Crystal, Symmetry, Theory, Result, expt.
cubic Pb3U, Pm-3m, r²SCAN, largest atomic moment 2.77 μB; magnetisation 0.00 T; size of the spin polarisation at Fermi level 0.0 %; lead of parallel spins over the best other order -428 meV per magnetic atom, "ordered moment = 1.7 μB (AuCu3 type, for U, neutron diffraction or Mössbauer)"
B2 LuPd, -, GGA-PBE, density 11.42 g/cm³; cohesive energy 4.85 eV/atom; states at Fermi level 0.56 per eV per atom, -